formula & space group & system & method & remark & result \\
\hline
hydroxylated monoclinic HfO2(-111), with 2.3 terminal OH and 2.3 bridging OH per nm² & - & surface O atom (bonded to H and Hf, and to Si of the adsorbate; 0.1 Å above the adsorbate-free surface's top heavy atom) beside reacted SiCl2 (split into ClSi (on Hf and O) and Cl (on Hf)), coverage 0.76 per nm² & r²SCAN on r²SCAN+rVV10 geometries & other products may be lower & Bader charge of O (ground state) -1.43 e; Bader charge of O (with the core hole, counting its charge) -0.92 e \\
wurtzite ZnO & P63mc & Li on Zn's site next to Sn on Zn's site, charge +1 & r2SCAN & - & Bader charge of O (one atom 1.4 Å from the defect's centre) -1.29 e; Bader charge of O (one atom 1.5 Å from the defect's centre) -1.31 e; Bader charge of O (mean over 2 atoms 2.8 Å from the defect's centre) -1.28 e; Bader charge of Zn (mean over 2 atoms 2.9 Å from the defect's centre) 1.27 e; Bader charge of O (mean over 2 atoms 3.0 Å from the defect's centre) -1.30 e; Bader charge of O (one atom 3.4 Å from the defect's centre) -1.28 e \\
bare a-InGaZnO$_4$ & - & surface O atom (bonded to 2 Ga, and to Al of the adsorbate; 0.4 Å below the adsorbate-free surface's top heavy atom) beside intact adsorbed AlMe2(OiPr), adsorbed at a surface density of 0.86 × 10¹⁴ per cm² & r²SCAN on r²SCAN+rVV10 geometries & one small patch, and a learned potential made the glass & Bader charge of O (ground state) -1.37 e; Bader charge of O (with the core hole, counting its charge) -0.83 e \\
clean Si(100)-p(2×2) surface with asymmetric dimers & - & O atom (in C5H7O; bonded to C, and to Si of the surface) of reacted acetylacetone (enol) (split into C5H7O (on Si) and OH (on Si)), adsorbed at a surface density of 0.85 × 10¹⁴ per cm² & r²SCAN on r²SCAN+rVV10 geometries & other products may be lower; less sure, as electrons probably drifted into a level that the hole pulls down & Bader charge of O (with the core hole, counting its charge) -0.85 e; adsorbate's gain of Bader electrons with the core hole (which overstates the charge transfer) 0.46 \\
alpha-Al$_2$O$_3$ & R-3c & N-on-O substitution next to an O vacancy, charge +1, atom: O with 4 Al at 1.88 to 2.05 Å, 2.5 Å from the defect & r2SCAN & - & Bader charge of O (ground state) -1.68 e; change in the Bader charge of O (from the perfect crystal) -0.01 e \\
diamond-cubic Ge & Fd-3m & P on Ge's site next to interstitial O, at the measured lattice, charge +1, atom: O with 1 P at 1.57 Å and 1 Ge at 1.84 Å, part of the defect & r2SCAN & - & Bader charge of O (ground state) -1.46 e \\
ordered Hf$_{0.5}$Zr$_{0.5}$O$_2$ & Pc & O vacancy, polar orthorhombic phase, alternating Hf/Zr (001) layers, charge state 0, O site coordinated by 2 Hf (2.12–2.24 Å) and 2 Zr (2.15–2.26 Å) & r2SCAN & the vacancy's electrons may be shared out unevenly & Bader charge of O (one atom 3.9 Å from the defect's centre) -1.32 e \\
non-crystalline SiO$_2$ carrying 4.1 OH per nm² of surface & - & surface O atom (bonded to H and Si, and to Hf of the adsorbate; donating an H bond to O; 0.9 Å below the adsorbate-free surface's top heavy atom) beside reacted Hf(NEtMe)4 (turned into C12H33HfN4 (with H from the slab, on O)), adsorbed at a surface density of 0.69 × 10¹⁴ per cm² & r²SCAN on r²SCAN+rVV10 geometries & one small patch, and a learned potential made the glass; the surface is metastable, as it has a lower form; other products may be lower & Bader charge of O (ground state) -1.52 e; Bader charge of O (with the core hole, counting its charge) -0.94 e \\
adsorbate-free Ir(111) & - & O atom (bonded to C and Si, and to Ir of the surface) of intact adsorbed SiMe3(OMe), adsorbed at a surface density of 0.98 × 10¹⁴ per cm² & r²SCAN on r²SCAN+rVV10 geometries & - & Bader charge of O (ground state) -1.34 e; Bader charge of O (with the core hole, counting its charge) -0.81 e; adsorbate's gain of Bader electrons with the core hole (which overstates the charge transfer) 0.34 \\
monoclinic ZrO2 & P21/c & Pd on Zr's site, charge 0 & r2SCAN & - & Bader charge of O (one atom 2.0 Å from the defect's centre, the lower in value of 2 sorts there) -1.19 e; Bader charge of O (mean over 3 atoms 2.0 Å from the defect's centre, the higher in value of 2 sorts there) -1.09 e; Bader charge of O (one atom 2.1 Å from the defect's centre) -1.21 e; Bader charge of O (one atom 2.2 Å from the defect's centre) -1.21 e; Bader charge of O (one atom 2.9 Å from the defect's centre) -1.29 e; Bader charge of Zr (one atom 3.2 Å from the defect's centre) 2.66 e \\
adsorbate-free hexagonal La$_2$O$_3$(0001) & - & surface O atom (bonded to 3 La, and to Hf of the adsorbate; 0.5 Å above the adsorbate-free surface's top heavy atom) beside the adsorbed product of the step HfCl4 → HfCl3* + Cl*, adsorbed at a surface density of 0.83 × 10¹⁴ per cm² & r²SCAN on r²SCAN+rVV10 geometries & the product may have lower forms & Bader charge of O (ground state) -1.34 e \\
adsorbate-free Ru(0001) & - & O atom (in C5H7O2; bonded to C, and to Ru of the surface; O-C 1.31 Å, O-surface Ru 2.03 Å) of the adsorbed product of the step Cu(acac)2 → Cu(acac)* + acac*, adsorbed at a surface density of 0.99 × 10¹⁴ per cm² & r²SCAN on r²SCAN+rVV10 geometries & the product may have lower forms & Bader charge of O (ground state) -1.10 e; Bader charge of O (with the core hole, counting its charge) -0.70 e; adsorbate's gain of Bader electrons with the core hole (which overstates the charge transfer) 0.78 \\
clean rutile-TiO$_2$(110) slab & - & surface O atom (bonded to 2 Ti; level with the surface's top heavy atom; one of 6 alike) & r²SCAN on r²SCAN+rVV10 geometries & - & Bader charge of O (ground state) -1.02 e; Bader charge of O (with the core hole, counting its charge) -0.67 e \\